DFT results

Y3AuO6 in P-1 by r²SCAN => net moment 0.00 μB per atom
ScSbO4 in P21/c by GGA-PBE => density 5.23 g/cm³, energy above competing phases -114 meV/atom, cohesive energy 5.50 eV/atom
Ce5Fe2B6 in R-3m, no. 166 by GGA-PBE => volume 13.6 Å³ per atom
Ca2Ir2Hg in Immm, no. 71 by r²SCAN => bulk modulus 92 GPa
Cs2BaSrCl6 in P21/c, no spin by r²SCAN => theoretical least direct gap 6.03 eV
CaWMoO7 in P-1, no. 2 by r²SCAN => density 4.79 g/cm³, energy above competing phases 123 meV/atom, cohesive energy 6.01 eV/atom
perovskite YTiO3 in Pnma, no. 62, transition: Curie by r2SCAN+U fit to orders, Monte Carlo => Curie temperature by the fit to orders 55 K [observed: Curie temperature 29 K (ferromagnetic)]
AgMn2FeSe4 in I-42m, no. 121, element: Fe by PBEsol+U+V => mean U by linear response 5.53 eV, mean V to the ligands by linear response 0.42 eV, d share of the valence-band top by PBEsol+U+V 24 %